r²SCAN run on orthorhombic FeGaO3 finished: calculated density = 5.55 g/cm^3, energy above the convex hull of competing phases = 17 meV atom⁻¹, energy of cohesion = 5.08 eV per atom [measured: density = 5.53 g/cm³ (orthorhombic, single crystal, X-ray density, Ga(2-x)Fe(x)O3 with x near 1, X-ray diffraction)]
r²SCAN run on ZrMoN in P4/nmm finished: calculated density = 8.27 g/cm^3, energy above the convex hull of competing phases = 25 meV atom⁻¹, energy of cohesion = 6.64 eV per atom, D(EF) = 0.39 per eV per atom
r2SCAN+U run on Bi6Fe2Ti3O18 in Cm finished: calculated density = 7.83 g/cm^3, energy above the convex hull of competing phases = 26 meV atom⁻¹
r²SCAN run on MgHf2N3 in Pnma finished: calculated density = 10.46 g/cm^3, energy above the convex hull of competing phases = 5 meV atom⁻¹, energy of cohesion = 6.57 eV per atom, D(EF) = 0.15 per eV per atom
r²SCAN run on Sm3IrGe2 in Pnma finished: calculated density = 8.96 g/cm^3, energy above the convex hull of competing phases = 2 meV atom⁻¹, D(EF) = 0.47 per eV per atom
r²SCAN run on NiTa3S6 in P6_322 finished: calculated density = 7.61 g/cm^3, energy above the convex hull of competing phases = -10 meV atom⁻¹, energy of cohesion = 5.78 eV per atom, D(EF) = 0.25 per eV per atom
r2SCAN+rVV10 run on LiNiSbO4 in P4_122 finished: calculated density = 5.42 g/cm^3, energy above the convex hull of competing phases = 4 meV atom⁻¹, energy of cohesion = 4.64 eV per atom
r²SCAN run on Mn3Pt5 in Cmmm finished: calculated density = 15.94 g/cm^3, energy above the convex hull of competing phases = -4 meV atom⁻¹, energy of cohesion = 5.40 eV per atom, D(EF) = 0.43 per eV per atom
r²SCAN run on LaNiAl6 in P4/mmm finished: calculated density = 4.02 g/cm^3, energy above the convex hull of competing phases = -12 meV atom⁻¹, energy of cohesion = 4.23 eV per atom, D(EF) = 0.22 per eV per atom
r²SCAN run on Zr4BN3 in Pm-3m finished: calculated density = 6.87 g/cm^3, energy above the convex hull of competing phases = 21 meV atom⁻¹, energy of cohesion = 7.08 eV per atom, D(EF) = 0.30 per eV per atom
r²SCAN run on Ta3MnB3 in Cmcm finished: calculated density = 13.27 g/cm^3, energy above the convex hull of competing phases = 32 meV atom⁻¹, energy of cohesion = 7.25 eV per atom, D(EF) = 0.29 per eV per atom
r2SCAN+rVV10 run on Ca3Bi2O in Cmcm finished: calculated density = 5.83 g/cm^3, energy above the convex hull of competing phases = 38 meV atom⁻¹, energy of cohesion = 4.12 eV per atom, D(EF) = 0.13 per eV per atom